DFT results

half-Heusler DyPdBi | DFT-r2SCAN | number of 6p electrons per bismuth atom in filled states 3.7 | Bi 6p-band center vs. VBM (occupied states) -3.19 eV
BaMgS2 in Cmcm | DFT-HSE06 | calculated minimum direct energy gap 3.36 eV | calculated E_g^SOC 3.22 eV
Y4Au3Ge in Pmm2, #25 | DFT-r2SCAN | ε″ (interband, 0.5 eV) 71 | ε″ (interband, 0.75 eV) 37 | ε″ (interband, 1 eV) 26 | ε″ (interband, 1.25 eV) 24 | ε″ (interband, 1.5 eV) 23 | ε″ (interband, 2 eV) 13
Sc14MgZr in Amm2, #38 | DFT-r2SCAN | E_f 0.1 eV/atom
La4Sb3S in P2/c | r2SCAN+rVV10 | Fermi-level density of states 0.30 per eV per atom
Ir3Zn7 in C2/m, #12 | DFT-r2SCAN | second-order elastic constant C11 270 GPa | second-order elastic constant C12 142 GPa | second-order elastic constant C13 106 GPa | second-order elastic constant C22 237 GPa | second-order elastic constant C23 140 GPa | second-order elastic constant C33 293 GPa
Y4In5Ga2 in P2/m, #10 | DFT-r2SCAN | free-carrier plasma energy without interband screening 3.68 eV | smallest principal value of unscreened ħω_p 2.66 eV | lowest-energy plasmon 13.09 eV | localised surface plasmon Q factor (−ε_1/ε_2) for 633 nm light 0.00 | total solar absorptance of an opaque surface 41 % | visible light transmission (VLT) through a 10 nm film 24 %
Ni3RhTe8 in C2/m, #12 | r2SCAN+rVV10 | ε″ (interband, 3 eV) 9.0 | ε″ (interband, 5 eV) 5.5
As2P in P1, #1 | DFT-HSE06 | calculated minimum direct energy gap 1.20 eV | calculated E_g^SOC 1.05 eV
CaZn2Si2 in P4/nmm, #129 | DFT-r2SCAN | ε″ (interband, 3 eV) 25 | ε″ (interband, 5 eV) 7.0
La6Ga2C in P21/c, #14 | DFT-r2SCAN | number of 4p electrons per gallium atom in filled states 2.2 | centroid of the occupied Ga 4p PDOS (E_F = 0) -1.16 eV | number of 2p electrons per carbon atom in filled states 3.0 | centroid of the occupied C 2p PDOS (E_F = 0) -2.01 eV
Li3NpGe2Se6 in C2/m, #12 | DFT-r2SCAN | max. atomic-sphere spin moment m_s 3.03 Bohr magnetons
PuRuGaH2 in Cmcm | DFT-r2SCAN | electric field gradient (EFG) V_zz at ruthenium nuclei 7.75 ×10²¹ V/m² | Ru-site field-gradient asymmetry parameter 0.85 | unsigned quadrupole coupling constant (QCC) of Ru 86.2 MHz | highest nuclear quadrupole resonance frequency of ruthenium 23.4 MHz | electric field gradient (EFG) V_zz at gallium nuclei -3.69 ×10²¹ V/m² | Ga-site field-gradient asymmetry parameter 0.43
Zr3CoGa5 in P-62m, #189 | DFT-r2SCAN | second-order elastic constant C11 222 GPa | second-order elastic constant C12 76.2 GPa | second-order elastic constant C13 92.4 GPa | second-order elastic constant C33 225 GPa | second-order elastic constant C44 119 GPa
PaFeAsN in P4/nmm, #129 | DFT-r2SCAN | magnitude of the Fe spin magnetic moment with spin-orbit coupling 2.94 Bohr magnetons | total spin moment M_spin with spin–orbit coupling (SOC) 2.99 μB per formula unit
La5MgCu4 in P4/mmm, #123 | DFT-r2SCAN | ε″ (interband, 3 eV) 8.2 | ε″ (interband, 5 eV) 6.6